Simulation summary

1. Li₂MgCdHfO₅ (space group Cm): HSE theoretical band gap 4.44 eV
2. K2LiAs3O9 (space group Pn-3): r²SCAN theoretical band gap 2.63 eV
3. TlCd3O(OH)4F3 (space group P1): GW (G0W0 from HSE06) theoretical band gap 3.84 eV
4. Fe4W2O9 (space group C2): r2SCAN+U theoretical band gap 1.25 eV
5. Fe₂O(PO₄) (space group C2/c): r2SCAN+U theoretical band gap 0.45 eV
6. Sc2HfSi3O11 (space group Pn-3): r²SCAN theoretical band gap 3.94 eV
7. Cs10Ge4MoS16 (space group Cm): r²SCAN theoretical band gap 1.72 eV
8. YGa3O6 (space group P42/nmc): r²SCAN theoretical band gap 3.60 eV
9. indium nitrate (space group R-3c): HSE theoretical band gap 5.30 eV
10. Y₃Ni₆N (space group C2/m): r²SCAN theoretical band gap 0.00 eV
11. Pb₃Ru₂O₈ (space group C2): HSE theoretical band gap 0.64 eV
12. KGd₄H₃Br₈ (space group P2₁/m): HSE theoretical band gap 0.99 eV
13. ScGeIF₅ (space group Cm), start: HSE06: GW (G0W0 from HSE06) theoretical band gap 5.02 eV
14. SrW₅Ge₃ (space group Pmm2): r²SCAN theoretical band gap 0.00 eV
15. Ba₂LaTaO₆ (space group C2/m): HSE theoretical band gap 5.11 eV
16. Th3P4-type Th₃Sb₄: r2SCAN+rVV10 theoretical band gap 0.24 eV
17. Ba₃ScRhBi₄ (space group Amm2), spin polarization neglected: r²SCAN theoretical band gap 0.00 eV
18. CrTeI (space group R3m): HSE theoretical band gap 1.31 eV
19. Sr₃Sn₃N₄ (space group C2), spin polarization neglected: r²SCAN theoretical band gap 0.00 eV
20. AuInHfO5 (space group P1): r²SCAN theoretical band gap 2.26 eV
21. HfMoSb (space group I4/mmm): r²SCAN theoretical band gap 0.00 eV
22. Tl2TeO6 (space group P2/c): HSE theoretical band gap 1.14 eV
23. Ni2InAlO5 (space group C2/m): r2SCAN+U theoretical band gap 2.46 eV
24. Mn₂NiGe (space group I4/mmm): r²SCAN theoretical band gap 0.00 eV